Calculated properties

With DFT-PBEsol, we obtain for rhombohedral Br3 Hg1 Sr1 (space group R3c) (remark: without LO-TO splitting) an ω_max(Γ) of 130 cm-1.
Calculations on rhombohedral Al3 Ga1 O6 (space group R3) with DFT-PBEsol (remark: without LO-TO splitting) yield an ω_max(Γ) of 718 cm-1.
With SevenNet-l3i5+D3(BJ) (machine-learned potential), we obtain for SnSiO4 (space group Cmmm) (remark: without LO-TO splitting) an ω_max(Γ) of 822 cm-1.
With PET-MAD-S 1.6 (machine-learned potential), we obtain for Hg4Te3S (space group Cmmm) (remark: without LO-TO splitting) an ω_max(Γ) of 271 cm-1.